1. gas-phase dissociative ionization e⁻ + SiMe3(nPr) → SiMe3 + nPr⁺ (rearranged) + 2 e⁻: PBE0-D3(BJ)//ωB97X-D3(BJ) (remark: not checked against measurements) 0 K thermochemical limit for the reaction 10.81 eV
2. process HfOF<sub>2</sub>(g) + e⁻ → HfOF(g) + F⁺(g) + 2e⁻: PBE0-D3(BJ)//ωB97X-D3(BJ) (remark: not checked against measurements) 0 K thermochemical limit for the reaction 23.58 eV
3. the gas-phase dissociative electron attachment e⁻ + WOF4(NHMe2) → WOF4⁻ + HNMe2: PBE0-D3(BJ)//ωB97X-D3(BJ) (remark: not checked against measurements) 0 K thermochemical limit for the reaction -1.13 eV
4. the gas-phase dissociative ionization e⁻ + AlH2Ph → AlHPh⁺ + H + 2 e⁻: r²SCAN-D4//ωB97X-D3(BJ) (remark: not checked against measurements) 0 K thermochemical limit for the reaction 10.04 eV